DFT results

Crystal & Space group & System & Theory & Remark & ΔE$_f$ [eV] \\
\hline
Hg2Zn5Se2Te5 & P1 & neutral Se vacancy (next to 1 Hg and 3 Zn), 28-atom cell, from the pure elements & r2SCAN meta-GGA & doubtful: a label or description may not fit the structure that was computed & 2.00 \\
Cd$_3$Zr & Pm$\bar{3}$m & neutral point defect V$_{\mathrm{Cd}}$, 32-atom simulation cell, Cd-rich chemical potentials & HSE06 hybrid DFT & doubtful: it includes the strain energy of another functional's geometry & 1.81 \\
MgYPt6 & P4/mmm & neutral Pt-on-Mg antisite, 32-atom cell, from the pure elements & r2SCAN meta-GGA & - & 2.83 \\
Mg6In2N & Fm-3m & neutral In-on-N antisite, 72-atom cell, from the pure elements & HSE06 hybrid DFT & doubtful: it includes the strain energy of another functional's geometry & 3.40 \\
Fe$_6$MgGe$_6$ & P6/mmm & neutral point defect Fe$_{\mathrm{Ge}}$ (site 2 of 3), relative to the pure elements, supercell of 39 atoms & DFT-LDA & doubtful: it includes the strain energy of another functional's geometry & 0.98 \\
CoCrTi$_2$ & P4/mmm & neutral point defect Ti$_{\mathrm{Co}}$, relative to the pure elements, supercell of 32 atoms & r2SCAN meta-GGA & - & 1.31 \\
CsBC$_4$N$_4$ & C2/c & neutral point defect V$_{\mathrm{B}}$, relative to the pure elements, supercell of 40 atoms & r2SCAN+rVV10 & - & 4.17 \\
NiScLaS$_3$ & P2$_1$/m & neutral point defect S$_{\mathrm{i}}$, relative to the pure elements, supercell of 24 atoms & mBEEF & doubtful: it includes the strain energy of another functional's geometry & 0.63 \\
Ta2Nb3C4 & C2/m & neutral Nb-on-Ta antisite, 27-atom cell, from the pure elements & r2SCAN meta-GGA & - & -0.05 \\
YSc5AlN7 & Cm & neutral Sc vacancy (site 2 of 5), 28-atom cell, from the pure elements & MS1 & doubtful: it includes the strain energy of another functional's geometry & 9.60 \\
Ag$_2$La$_5$Sb & I4/mcm & neutral point defect N$_{\mathrm{i}}$, relative to the pure elements, supercell of 32 atoms & r2SCAN meta-GGA & - & -2.95 \\
Ga$_4$In$_3$P$_5$As$_2$ & Cm & neutral point defect P$_{\mathrm{In}}$ (site 3 of 3), relative to the pure elements, supercell of 42 atoms & DFT (PBEsol) & doubtful: it relaxed to a cell whose proportions differ from the given one's by over 8% & 1.52 \\
Hf2Pd9Bi & P4/mmm & neutral Hf-on-Pd antisite (site 2 of 4), 24-atom cell, from the pure elements & PET-OMAD-S (machine-learned potential) & - & 1.65 \\
Zn$_6$STe$_5$ & Pm & neutral point defect S$_{\mathrm{Te}}$ (site 1 of 5), relative to the pure elements, supercell of 24 atoms & r2SCAN meta-GGA & - & -0.48 \\
AlGa$_3$N$_3$As & Pm & neutral point defect V$_{\mathrm{N}}$ (site 4 of 6), relative to the pure elements, supercell of 32 atoms & MACE-MPA-0 (machine-learned potential) & - & 2.30 \\
Ti$_6$BP$_2$ & P$\bar{6}$2m & neutral point defect V$_{\mathrm{P}}$, relative to the pure elements, supercell of 27 atoms & TM & doubtful: it includes the strain energy of another functional's geometry & 5.22 \\